Calculated properties

1. oxygen vacancy near the GeO$_2$/Ge(001) interface, 1.9 Å into the amorphous GeO2 from interface 1, total charge 0, reaction: Ge-Ge + H2O → Ge-OH + H-Ge: r2SCAN+rVV10 (remark: one path at one site in one model; may include a change elsewhere in the stack; not checked against measurements) energy of the initial state relative to the neutral site alone and H2O in the gas -0.58 eV, energy of the transition state relative to the neutral site alone and H2O in the gas 1.07 eV